Calculated properties

| Compound | Space group | System | Theory | Remark | Result |
|---|---|---|---|---|---|
| ordered AgGa0.5Al0.5Te2 | I-4, #82 | - | HSE06 with spin–orbit coupling | - | 900 K thermoelectric power (TEP) without doping -389 μV K⁻¹ |
| AgPdO(PO4) | P-1, #2 | - | r2SCAN | - | average frequency weighted by the Ag partial VDOS 97 cm⁻¹; average frequency weighted by the Pd partial VDOS 229 cm⁻¹; average frequency weighted by the P partial VDOS 589 cm⁻¹; average frequency weighted by the O partial VDOS 473 cm⁻¹ |
| Th2N2S | P-3m1, #164 | p-type transport | r²SCAN with spin–orbit coupling | - | 600 K Seebeck coefficient when doped to 1e+18 carriers per cubic centimeter 700 μV K⁻¹; 600 K Seebeck coefficient when doped to 1e+19 carriers per cubic centimeter 502 μV K⁻¹; 600 K Seebeck coefficient when doped to 1e+20 carriers per cubic centimeter 303 μV K⁻¹; 600 K Seebeck coefficient when doped to 1e+21 carriers per cubic centimeter 110 μV K⁻¹ |
| BaIr4S8 | C2/m | holes | r²SCAN with spin–orbit coupling | The undoped crystal's own electrons and holes change the coefficient by 10 μV/K or more up to 10¹⁹ per cm³ at 900 K, and the second set's often at heavier doping and lower temperature too. Those values hang on the gap, and on giving electrons and holes the same relaxation time. r2SCAN usually makes a gap too narrow. HSE06 gives these bands a gap of 1.61 eV | 600 K Seebeck coefficient when doped to 1e+18 carriers per cubic centimeter 742 μV K⁻¹; 600 K Seebeck coefficient when doped to 1e+19 carriers per cubic centimeter 545 μV K⁻¹; 600 K Seebeck coefficient when doped to 1e+20 carriers per cubic centimeter 348 μV K⁻¹; 600 K Seebeck coefficient when doped to 1e+21 carriers per cubic centimeter 156 μV K⁻¹ |
| ZnS | P3m1, #156 | - | r2SCAN | - | √⟨u²⟩ per Cartesian component for Zn at 298 K 0.102 Å; √⟨u²⟩ per Cartesian component for S at 298 K 0.090 Å |
| TlTmS2 | R-3m, #166 | p-type transport | r²SCAN with spin–orbit coupling | - | 900 K Seebeck coefficient when doped to 1e+18 carriers per cubic centimeter 529 μV K⁻¹; 900 K Seebeck coefficient when doped to 1e+19 carriers per cubic centimeter 333 μV K⁻¹; 900 K Seebeck coefficient when doped to 1e+20 carriers per cubic centimeter 155 μV K⁻¹ |
| Sc2S3 | C2/c, #15 | - | HSE06 with spin–orbit coupling | - | 900 K thermoelectric power (TEP) without doping -409 μV K⁻¹ |
| BaMnSb2 | I4/mmm, #139 | - | r²SCAN+rVV10 | has imaginary modes; may be too low, without LO-TO splitting | maximum phonon frequency 212 cm⁻¹ |
| Cs2Te5 | Cmcm, #63 | p-type transport | r²SCAN with spin–orbit coupling | The undoped crystal's own electrons and holes change the coefficient by 10 μV/K or more up to 10¹⁸ per cm³ at 600 K and up to 10¹⁹ at 900 K, and the second set's often at heavier doping and lower temperature too. Those values, of which some even have their sign reversed, hang on the gap, and on giving electrons and holes the same relaxation time. r2SCAN usually makes a gap too narrow. HSE06 gives these bands a gap of 0.83 eV | 600 K Seebeck coefficient when doped to 1e+18 carriers per cubic centimeter 325 μV K⁻¹; 600 K Seebeck coefficient when doped to 1e+19 carriers per cubic centimeter 324 μV K⁻¹; 600 K Seebeck coefficient when doped to 1e+20 carriers per cubic centimeter 163 μV K⁻¹; 600 K Seebeck coefficient when doped to 1e+21 carriers per cubic centimeter 83 μV K⁻¹ |
| Mn2FeGaO6 | P1, #1 | - | r²SCAN+U and HSE06 | - | low-frequency dielectric constant 15.9 |
| Ba3Mo2O9 | R-3c, #167 | - | r2SCAN | - | low-frequency dielectric constant 17.7 |
| Sr2VO3(PO4) | Cm, #8 | - | r2SCAN | - | refractive index for light polarized along the b axis 1.700; refractive index for light polarized at θ = 2° from z and φ = 180° from x 1.703; refractive index for light polarized at θ = 88° from z and φ = 0° from x 1.739 |
| NaNiIO6 | P312, #149 | at 300 K | r2SCAN | - | a-axis lattice thermal conductivity 19 W m⁻¹ K⁻¹; κL,b 19 W m⁻¹ K⁻¹; phonon thermal conductivity parallel to c 1.6 W m⁻¹ K⁻¹ |
| Hf2TiO6 | P42/mnm, #136 | free carriers (electrons) | HSE06 with spin–orbit coupling | - | 600 K Seebeck coefficient when doped to 1e+18 carriers per cubic centimeter -838 μV K⁻¹; 600 K Seebeck coefficient when doped to 1e+19 carriers per cubic centimeter -640 μV K⁻¹; 600 K Seebeck coefficient when doped to 1e+20 carriers per cubic centimeter -441 μV K⁻¹; 600 K Seebeck coefficient when doped to 1e+21 carriers per cubic centimeter -244 μV K⁻¹ |
| ZnAu2SiTe4 | I-42m, #121 | - | r²SCAN+rVV10 | has imaginary modes | wavenumber of the most imaginary phonon mode -11 cm⁻¹ |
| ordered Cd0.8Zn0.2O | R3m, #160 | - | r²SCAN with spin–orbit coupling | The undoped crystal's own electrons and holes change the coefficient by 10 μV/K or more up to 10¹⁹ per cm³ at 300 K, up to 10²⁰ at 600 K and up to 10²⁰ at 900 K, and the second set's often at heavier doping and lower temperature too. Those values, of which some even have their sign reversed, hang on the gap, and on giving electrons and holes the same relaxation time. r2SCAN usually makes a gap too narrow. HSE06 gives these bands a gap of 1.08 eV | intrinsic Saa(300 K) -163 μV K⁻¹; intrinsic Saa(600 K) -110 μV K⁻¹; intrinsic Saa(900 K) -95 μV K⁻¹; intrinsic c-axis thermopower at 300 K -198 μV K⁻¹; intrinsic c-axis thermopower at 600 K -145 μV K⁻¹; intrinsic c-axis thermopower at 900 K -131 μV K⁻¹ |
| RhSbS | Pca21, #29 | at 300 K | r2SCAN | - | third-order force as a percentage of the second-order force for classical thermal displacements 13; percentage share of four-phonon interactions in the scattering of heat-conducting phonons 2; wave-like tunneling share of κL in percent 0.00 |
| AgGeBO4 | I-4, #82 | free carriers (electrons) | HSE06 with spin–orbit coupling | - | 900 K Seebeck coefficient when doped to 1e+18 carriers per cubic centimeter -525 μV K⁻¹; 900 K Seebeck coefficient when doped to 1e+19 carriers per cubic centimeter -328 μV K⁻¹; 900 K Seebeck coefficient when doped to 1e+20 carriers per cubic centimeter -148 μV K⁻¹ |
| ordered Mg0.25Zn0.75WO4 | P2, #3 | p-type transport | r²SCAN with spin–orbit coupling | - | 600 K Seebeck coefficient when doped to 1e+18 carriers per cubic centimeter 797 μV K⁻¹; 600 K Seebeck coefficient when doped to 1e+19 carriers per cubic centimeter 599 μV K⁻¹; 600 K Seebeck coefficient when doped to 1e+20 carriers per cubic centimeter 400 μV K⁻¹; 600 K Seebeck coefficient when doped to 1e+21 carriers per cubic centimeter 203 μV K⁻¹ |
| Al4SnS7 | Pc, #7 | - | r2SCAN | - | energy above the convex hull 0.0 meV/atom; cohesive energy per atom 4.33 eV atom⁻¹; density 2.68 g/cc; formation enthalpy with spin-orbit coupling -1.133 eV atom⁻¹ |
| CaSF | Cmce | at 600 K | r2SCAN | - | phonon frequency at which cumulative κ_lat reaches 50% of the total 85 cm⁻¹; phonon frequency at which cumulative κ_lat reaches 90% of the total 199 cm⁻¹ |
| AgIrS2 | P21/m, #11 | - | HSE06 with spin–orbit coupling | - | undoped Seebeck coefficient at 900 K in the density-of-states scattering model -797 μV K⁻¹ |
| CaAu2F8 | I422, #97 | - | r2SCAN | - | largest longitudinal piezoelectric stress constant 0.00 C m⁻²; effective d33 along the optimum direction 0.0 pC/N; maximum piezoelectric strain constant in shear 0.4 pC/N; hydrostatic d coefficient magnitude 0.0 pC/N; highest longitudinal piezoelectric coefficient g 0.0 mV m/N; (k_t²)_max 0.0 % |
| La2O2Te | I4/mmm, #139 | - | r2SCAN | - | √⟨u²⟩ per Cartesian component for La at 298 K 0.078 Å; √⟨u²⟩ per Cartesian component for O at 298 K 0.087 Å; √⟨u²⟩ per Cartesian component for Te at 298 K 0.101 Å |